Simulation summary

Compound & Symmetry & Case & expt. & Functional & Remark & Result \\
\hline
PtSi2 & Fm-3m & - & - & vdW-DF-C09 & - & mean atomic volume 16.4 A^3/atom \\
AgAuSn8 & C222 & - & - & r²SCAN+SOC & doubtful: the cell and its end members may not have kept one structure & E$_{mix}$ (ref. AuSn$_4$ and AgSn$_4$, both Ccce) 1.687 meV/atom \\
TiS3 & Cmcm & - & - & PBEsol+DMFT & - & largest persistent d-electron local moment in the paramagnet 0.023 μB; maximum short-time (τ = 0) d-shell moment 1.448 μB \\
barium aluminum tantalate & P4/mmm & - & - & GGA-PBEsol & - & mean atomic volume 12.7 A^3/atom \\
RhTeS$_2$ & C2/m & +2.4% biaxial strain in the (001) plane & - & r²SCAN+SOC & - & average DOS within approximately ±0.2 eV of the Fermi level 0.321 states/eV per atom; Fermi velocity averaged over the Fermi surface 5.544 10⁵ m/s; strain energy per atom 13.04 meV/atom; half-trace of the in-plane stress tensor (compression negative) 3.928 GPa \\
Be$_6$TeO$_5$ & P31m & - & - & r²SCAN & - & crystal density 3.988 g/cc; average nearest-neighbour interatomic distance 1.735 Å; unit-cell edge length a 5.221 Å; c 4.615 Å; mean interatomic distance between oxygen and its 4 nearest neighbouring atoms 1.747 Å; mean interatomic distance between tellurium and its 4 nearest neighbouring atoms 2.356 Å \\
gallium monoarsenide & - & +3.6% uniaxial strain along [111] & unstrained GaAs (F-43m): band gap 1.42 eV (300 K, bulk) & N12-SX & - & theoretical lowest direct bandgap 1.086 eV; strain energy per atom 15.53 meV/atom; stress along the uniaxial loading direction (positive for tension) 5.781 GPa \\
ZrNbSb & I4/mmm & - & - & GGA-PBEsol & without LO-TO splitting & top zone-centre optical mode 244 1/cm \\
ordered Mg$_{0.25}$Cd$_{0.25}$Zn$_{0.5}$Te$_{0.25}$S$_{0.75}$ & Cm & - & - & r²SCAN & - & formation enthalpy -0.96 eV/atom \\
AgCr2BiBr8 & I422 & - & - & HSE & not the ground state & mean atomic volume 28.3 A^3/atom \\
BaMgSbF & P4/nmm & - & - & PET-OMAD-S (machine-learned potential) & - & single-crystal elastic constant C44 25.97 GPa; isotropic Poisson ratio (VRH) 0.255; longitudinal sound speed in the polycrystalline material 3.728 km s⁻¹; shear sound speed (polycrystalline) 2.139 km s⁻¹; Debye characteristic temperature from elastic data 240.9 K \\
SrSiTeO$_6$ & P$\bar{6}$c2 & - & - & GGA-PBEsol & - & formation enthalpy -2.22 eV/atom \\
SrS2 & Immm & on the lattice of BaS2 & - & HSE & - & theoretical lowest direct bandgap 2.919 eV \\
ordered Cs$_{0.5}$Rb$_{0.5}$SnBr$_3$ & R32 & - & - & GGA-PBEsol & - & reciprocal of the direction-averaged inverse hole effective mass 0.077 mₑ; largest normal-mode wavenumber at the simulation cell's Brillouin-zone center 151.7 1/cm \\
PtAg3 & Pm-3m & +2% uniaxial strain along [001] & - & HSE & - & average DOS within approximately ±0.2 eV of the Fermi level 0.250 states/eV per atom; Fermi velocity averaged over the Fermi surface 11.13 10⁵ m/s; strain energy per atom 1.078 meV/atom; stress along the uniaxial loading direction (positive for tension) 1.315 GPa \\
HfSi3C4 & Amm2 & - & - & GFN1-xTB (tight binding) & - & average electron effective mass 0.63 mₑ \\